Simulation summary

Calculations on the oxygen-platinum pair (O_{i}–Pt_{Si}) in diamond cubic Si (space group Fd-3m) (charge +1, spin 1/2, about Cs symmetry, nucleus: Si with 4 Si at 2.35 to 2.37 Å, 4.01 Å from the atom with the most spin, mean of 2 alike) with HSE06 (remark: probably depends on the cell's size; the isotropic part lacks core polarization) yield an isotropic HFCC of ²⁹Si of -12.4 MHz and an axial component b of the ²⁹Si hyperfine tensor (A∥ = a + 2b) of -4.21 MHz.
With r2SCAN on HSE06 geometries, we obtain for magnesium on the silicon site (Mg_{Si}) in α-quartz SiO2 (space group P3221) (charge -1, spin 1/2, about C1 symmetry, nucleus: Si with 4 O at 1.56 to 1.64 Å, 3.65 Å from the atom with the most spin) (remark: HSE06, which gave the structure, may spread the hole too far; the isotropic part lacks core polarization) an isotropic HFCC of ²⁹Si of 2.96 MHz and an axial component b of the ²⁹Si hyperfine tensor (A∥ = a + 2b) of -0.25 MHz.